r2SCAN+rVV10 predicts that Ba2ZnGeO [P21/m, monoclinic] has a constant-volume specific heat capacity at 298 K of 0.277 J/g·K. r2SCAN+rVV10 predicts that Cs2ThBr5Cl [I4mm, tetragonal] has a constant-volume specific heat capacity at 298 K of 0.235 J/g·K. r2SCAN predicts that RbLiSO4 [P21/c, monoclinic] has a constant-volume specific heat capacity at 298 K of 0.630 J/g·K. r2SCAN+rVV10 predicts that CdZn2Te3 [Cc, monoclinic] has a constant-volume specific heat capacity at 298 K of 0.231 J/g·K.